First-principles data

Q: What does SevenNet-0 (machine-learned potential) give for Sr₂CaO₃ in P3̄m1?
A: The isotropic shear modulus μ (Hill approximation) is 53.56 GPa, the Hill Young's modulus E_H is 133.0 GPa, the elastic stiffness coefficient c11 is 155.8 GPa, the elastic stiffness coefficient c12 is 51.84 GPa, the elastic stiffness coefficient c13 is 50.03 GPa and the elastic stiffness coefficient c33 is 157.9 GPa.

Task: estimate the DFT-PBE result for CSi₇ in Pmm2.
Answer: lowest Γ-point phonon frequency excluding acoustic modes (imaginary reported as negative) 125.9 cm⁻¹